First-principles data

1. IrPTe [P21/c], (001) surface, 9.1 Å film: r2SCAN average nearest-neighbor distance ⟨d_NN⟩ 2.378 angstrom, film thickness t from the outermost nuclear positions 7.286 angstrom, minimum interatomic distance 2.256 angstrom
2. TiNbV [P4/nmm], (110) surface, 6.7 Å film: r2SCAN average nearest-neighbor distance ⟨d_NN⟩ 2.571 angstrom, film thickness t from the outermost nuclear positions 4.579 angstrom, minimum interatomic distance 2.390 angstrom
3. Sr2Cu2Zn [Immm, orthorhombic], (100)-oriented surface, 4.2 Å film: r2SCAN average nearest-neighbor distance ⟨d_NN⟩ 2.667 angstrom, film thickness t from the outermost nuclear positions 2.629 angstrom, minimum interatomic distance 2.348 angstrom
4. MgAg2GeSe4 [I-4, tetragonal], (100)-oriented surface, 5.9 Å film: PBEsol average nearest-neighbor distance ⟨d_NN⟩ 2.438 angstrom, film thickness t from the outermost nuclear positions 4.374 angstrom, minimum interatomic distance 2.351 angstrom
5. Cu2RhSe4 [P2/m, monoclinic], (001)-oriented surface, 17.1 Å film: r2SCAN average nearest-neighbor distance ⟨d_NN⟩ 2.359 angstrom, film thickness t from the outermost nuclear positions 14.90 angstrom, minimum interatomic distance 2.273 angstrom
6. BaMn3As3 [P63/m], (0001) surface, 10.2 Å film: PBEsol average nearest-neighbor distance ⟨d_NN⟩ 2.473 angstrom, film thickness t from the outermost nuclear positions 8.386 angstrom, minimum interatomic distance 2.243 angstrom
7. MnAsSe, film with its surfaces parallel to the (001) planes, about 8 Å thick (on the ordered crystal's own axes), with Sb for the outermost As: PBEsol average nearest-neighbor distance ⟨d_NN⟩ 2.364 angstrom, vertical distance between the top and bottom atoms 7.423 angstrom, distance from a substituted site to the nearest host atom in the film 2.601 angstrom
8. IrPdSi2 [P21/m, monoclinic], (010)-oriented surface, 10.5 Å film: r2SCAN average nearest-neighbor distance ⟨d_NN⟩ 2.366 angstrom, film thickness t from the outermost nuclear positions 8.592 angstrom, minimum interatomic distance 2.299 angstrom